Simulation summary

a-SiO2 with a surface OH coverage of 4.1 per nm², MoCl5 adsorbed on a full inhibitor layer of acetic acid (bound by AcOH + OH* → C2H3O2* + H2O; 3.4 per nm²), slab cell with a surface area of 1.45 nm²
functional: optB88-vdW//r²SCAN+rVV10
remark: not checked against measurements; one patch of a glass that a learned potential made; the slab has a lower form
molecular adsorption energy (negative if bound): -1.22 eV

bare Ru(0001), H2 adsorbed on a full inhibitor layer of acetylacetone (enol) (bound by Hacac → C5H7O2* + ½ H2; 2.5 per nm²), 1.57 nm² cell
functional: rev-vdW-DF2//r²SCAN+rVV10
remark: r2SCAN+rVV10 missed its lab check on layers' densities and losses; the adsorbed molecule has a nearly broken bond
molecular adsorption energy (negative if bound): -0.30 eV

amorphous Si3N4 with 4.3 NH2 and 4.3 NH per 100 Å² of surface, butanoic acid adsorbed, slab cell with a surface area of 1.16 nm²
functional: optB88-vdW//r²SCAN+rVV10
remark: not checked against measurements; one patch of a glass that a learned potential made; the slab has a lower form
molecular adsorption energy (negative if bound): -1.18 eV

W (110), bare, WCl5 adsorbed on a full inhibitor layer of aniline (bound by aniline → C6H6N* + ½ H2; 2.0 per nm²), slab cell with a surface area of 1.48 nm²
functional: r²SCAN+rVV10
remark: not checked against measurements; the inhibitors move aside, over an unknown barrier
molecular adsorption energy (negative if bound): -4.63 eV

TiN(111), with a full layer of O in the places of the next N, and H on one O in three, acetylacetone (enol) adsorbed, 0.93 nm² cell
functional: RPBE//r²SCAN+rVV10
remark: not checked against measurements
molecular adsorption energy (negative if bound): 0.04 eV

a-Al2O3 with a surface OH coverage of 7.2 per nm², bis(ethylbenzene)molybdenum adsorbed on a full inhibitor layer of ethanol (bound by EtOH + OH* → C2H5O* + H2O; 5.4 per nm²), less one molecule per cell,, slab cell with a surface area of 1.11 nm²
functional: HSE06-D3(BJ)//r²SCAN+rVV10
remark: not checked against measurements; crowded by its periodic images; one patch of a glass that a learned potential made; the slab has a lower form
molecular adsorption energy (negative if bound): -1.00 eV